rhombohedral In6WO12(0001)/hexagonal MoTe2(0001) junction / r2SCAN+rVV10 / interfacial work of separation 0.436 J/m² / shortest nearest-neighbor distance across the interface 3.16 angstrom / interface dipole 0.474 eV
face-centered cubic Al(111)/tetragonal CuMnAs(100) junction, lattice match 2 / r2SCAN+rVV10 / interfacial work of separation 1.86 J/m² / shortest nearest-neighbor distance across the interface 2.52 angstrom / work function of the film minus that of the substrate -0.237 eV
I-42m Ag2BaGeS4(110) on P63/mmc MoTe2(0001) / r2SCAN+rVV10 / interfacial work of separation 0.412 J/m² / shortest nearest-neighbor distance across the interface 2.77 angstrom / interface dipole 0.327 eV
hexagonal BeO(10-10)/tetragonal Ba2TiSi2O8(100) junction / r2SCAN+rVV10 / interfacial work of separation 1.01 J/m² / shortest nearest-neighbor distance across the interface 1.57 angstrom / interface dipole 1.45 eV